First-principles data

1. bare NiAl(110), Si atom (bonded to 4 F, and to Ni of the surface) of intact adsorbed SiF4, coverage 1.08 per nm²: r²SCAN+rVV10 (remark: partly dissociated, with a bond stretched by over 18%) shortest Si–F bond length 1.59 Å, length of the longest silicon–fluorine bond 1.93 Å, Si–Ni bond length to the surface 2.20 Å, height above the topmost non-hydrogen atom of the adsorbate-free surface 2.0 Å
2. clean Si-Co-Si trilayer-terminated CoSi2(111), Si atom (in F3Si; bonded to 3 F, and to Co of the surface) of reacted SiF4 (split into F3Si (on Co) and F (on Si)), 0.91 nm⁻² coverage: r²SCAN+rVV10 (remark: other products may be lower) shortest Si–F bond length 1.59 Å, length of the longest silicon–fluorine bond 1.60 Å, Si–Co bond length to the surface 2.29 Å, height above the topmost non-hydrogen atom of the adsorbate-free surface 1.9 Å